Calculated properties

We ran DFT (LDA) on Hf0.5Zr0.5O2 in the tetragonal P42/nmc structure with Mn replacing 3.12% of the cations, charge-balanced by vacancies on 1.56% of the O sites (stress-free, one quasi-random Zr16Hf15MnO63 cell) (remark: the same calculation in r2SCAN+rVV10 missed its lab check) and found that its εr^S (static, mean) is 45.4, its smallest principal component of the clamped static dielectric tensor is 20.3, its intermediate principal value of the clamped static dielectric tensor is 55.6 and its maximum principal value of the clamped static dielectric tensor (constant strain) is 60.1.
When ZrO2 in the tetragonal P42/nmc structure with Sm replacing 6.25% of the cations, charge-balanced by vacancies on 1.56% of the O sites (stress-free, one quasi-random Zr30Sm2O63 cell) is calculated with r2SCAN+rVV10 (remark: this method missed its lab check), the ΔE vs. Pca2_1 is -2.0 meV per formula unit.
When a short-circuited Ru(0001)/Hf0.5Zr0.5O2(111)/Ru(0001) capacitor with a polar Pca2_1 film (6 cation planes thick, ordered alloy, at +2% biaxial strain, hcp Ru strained to fit the film, abrupt single-domain model, polarization counted from cubic fluorite, at the interface that the polarization points away from) is calculated with r2SCAN+rVV10 (remark: not checked against measurements), the area-normalised count of contacts from film oxygen to electrode ruthenium is 10.6 per nm², the d_min(O_film–Ru_electrode) is 1.97 Å, the average O(film)–Ru(electrode) contact distance is 2.15 Å, the area-normalised count of contacts from film zirconium to electrode ruthenium is 17.0 per nm², the d_min(Zr_film–Ru_electrode) is 2.93 Å and the average Zr(film)–Ru(electrode) contact distance is 3.41 Å.
We ran r2SCAN-D4//ωB97X-D3(BJ) on the gas-phase dissociative electron attachment e⁻ + PdCp(allyl) → Pd(allyl)⁻ (rearranged) + Cp (remark: not checked against measurements) and found that its minimum energy thermochemically required for the reaction at 0 K is 2.26 eV.